{"formula": "clean Cu(111) surface", "case": "reaction HfCpCl3 → Hf(C5H5)Cl2* + Cl* (HfCpCl3 = trichloro(cyclopentadienyl)hafnium) at a full inhibitor layer of acetic acid (bound by AcOH → C2H3O2* + ½ H2; 6.7 per nm²), less one molecule per cell,, lateral cell area 1.48 nm², under 10 Pa of gas", "xc": "transition-state theory on optB88-vdW//r²SCAN+rVV10", "remark": "not checked against measurements; from a constrained structure, not a true saddle; the inhibitors move aside, over an unknown barrier; the top may be a constrained point on the way into the layer; with estimated vibrations", "log10 of the backward rate constant (s⁻¹) at 250 °C": 12.8, "log10 of the forward rate per site in s⁻¹ at 250 °C, ignoring the reverse reaction": 4.1}
{"formula": "hydroxyl-covered (-111) face of monoclinic-phase HfO2 with 2.3 singly coordinated and 2.3 bridging OH species per nm²", "case": "reaction [C6H6N]* + HfCl4 → Cl* + [C6H6N]HfCl3 at a full inhibitor layer of aniline (bound by aniline + OH* → C6H6N* + H2O; 4.6 per nm²), in-plane cell area 1.31 nm²", "xc": "ωB97M-V//r²SCAN+rVV10", "remark": "not checked against measurements", "reaction energy before product desorption, relative to the separated reactants [eV]": -0.38, "reaction energy including product desorption, relative to the separated reactants [eV]": 0.47}
{"formula": "clean TiN (100) facet", "case": "reaction [C7H8N]* + MoO2Cl2 → Cl* + [C7H8N]MoO2Cl at a full inhibitor layer of p-toluidine (bound by toluidine → C7H8N* + ½ H2; 5.6 per nm²), lateral cell area 1.78 nm², under 10 Pa of gas", "xc": "transition-state theory on optB88-vdW//r²SCAN+rVV10", "remark": "not checked against measurements; from a constrained structure, not a true saddle; other bonds change too; the top may be a constrained point on the way into the layer; with estimated vibrations", "log10[k(400 °C)/s⁻¹] for the adsorbed precursor state reacting": -28.7}
{"formula": "OH-terminated amorphous SiO2 (4.1 OH nm⁻²)", "case": "TiI4 adsorbed on a full inhibitor layer of (dimethylamino)trimethylsilane (bound by SiMe3(NMe2) + H* → SiC3H9* + C2H7N; 2.8 per nm²), less one molecule per cell,, in-plane cell area 1.45 nm²", "xc": "rev-vdW-DF2//r²SCAN+rVV10", "remark": "not checked against measurements; one patch of a glass that a learned potential made; the slab has a lower form", "adsorption energy for molecular (undissociated) adsorption, negative if favourable [eV]": -0.51}
{"formula": "clean W(110) surface", "case": "reaction C8H17S* → C8H17* + S* at a full inhibitor layer of 1-octanethiol (bound by OctSH → C8H17S* + ½ H2; 6.1 per nm²), in-plane cell area 1.48 nm²", "xc": "r²SCAN+rVV10", "dTS(S–C) of the bond cleaved in the reaction [angstrom]": 2.54, "lower bound on ν_imag of the transition state [cm-1]": 130, "ΔZPE‡ [eV]": -0.06}
{"formula": "bare Ru(0001)", "case": "reaction [C4H7O2]* + Ru(tmm)(CO)3 → [C4H7O2]Ru(tmm)(CO)2* + CO (Ru(tmm)(CO)3 = tricarbonyl(trimethylenemethane)ruthenium) at a full inhibitor layer of butanoic acid (bound by nPrCOOH → C4H7O2* + ½ H2; 6.3 per nm²), less one molecule per cell,, 1.57 nm² cell", "xc": "r²SCAN+rVV10", "remark": "not checked against measurements; from a constrained structure, not a true saddle", "apparent activation energy relative to the separated reactants [eV]": 4.98, "activation energy from the adsorbed state [eV]": 5.36}